DFT results

Within HSE06 ΔSCF on r²SCAN+rVV10 geometries, a surface Al atom (bonded to 4 O, and to Si of the adsorbate; 1.4 Å below the adsorbate-free surface's top heavy atom) beside reacted SiH2 (turned into H3OSi (with OH from the slab, on Al)) on Al₂O₃ (amorphous, 7.2 surface OH per nm²) (surface coverage 0.90 nm⁻²) (remark: its lab check passed, but had no case like this; one small patch, and a learned potential made the glass; the surface is metastable, as it has a lower form; other products may be lower) is found to have an E_B(Al 2p3/2) − E_B(substrate Al 2p3/2) of 0.06 eV.